Bi4Sb2Se4Te5 (space group Cm), two-dimensional structure, 1L nanosheet
functional: rVV10
remark: doubtful
IP: 5.45 eV

La2Au2CuPt3 (space group Cm)
functional: r²SCAN
ΔEf: -0.78 eV/atom

(11-20)-oriented BaMnP2Se8 surface (space group P-3), film 9.1 angstroms in thickness
functional: r²SCAN+rVV10
largest atomic spin magnetic moment: 3.792 Bohr magnetons

Hf3Ti2Se8Te2, two-dimensional structure
functional: r²SCAN+D3(BJ)
vacuum work function: 5.23 eV

AgAl6 (space group R-3m), Cd replacing Ag (Cd_{Ag}), on 1 of 4 sublattice sites
functional: HSE
average DOS within approximately ±0.4 eV of the Fermi level: 0.306 states/eV per atom

NbAu2 (space group P6/mmm), Sn replacing Nb (Sn_{Nb}), on 1 of 9 sublattice sites
functional: HSE
average DOS within approximately ±0.4 eV of the Fermi level: 0.369 states/eV per atom

Nb2AgF12, O substituting for F (site 3 of 6) in a sheet, 1 in 24
functional: LDA
remark: doubtful
vacuum work function: 8.38 eV

Cd2ZnSeTe2 (space group Cm)
functional: HSE
ΔEf: -0.65 eV/atom

L12 PdCu3 (space group Pm-3m), Y substituting for Pd, 1 in 8
functional: r²SCAN+SOC
average DOS within approximately ±0.4 eV of the Fermi level: 0.339 states/eV per atom

(001)-oriented NiNbO4 surface (space group C2/m), film 12.2 angstroms in thickness
functional: r²SCAN+rVV10
vacuum work function: 6.51 eV

HfZrCoSi2 (space group I-4m2), (100) surface, 5.7 Å film
functional: GGA-PBEsol
γ_surf: 1.80 J/m^2

TiMo3Ge8 (space group Pm)
functional: BEEF-vdW
average DOS within approximately ±0.4 eV of the Fermi level: 0.424 states/eV per atom